DFT results

Ga$_3$InS$_2$Se$_4$ in P1, #1 was studied in SevenNet-0+D3(BJ) (machine-learned potential), where its bulk modulus equals 36 GPa.

B$_3$Mo$_2$ in Imm2, #44 was studied in PBEsol, where its bulk modulus equals 315 GPa.

Within PET-OMAD-S (machine-learned potential), Hg$_2$S$_3$SeZn$_2$ in R3m, #160 is found to have a bulk modulus of 62 GPa.

BaSr3Mg2Sb3As in Cm was studied in HSE06, where its bulk modulus equals 35 GPa.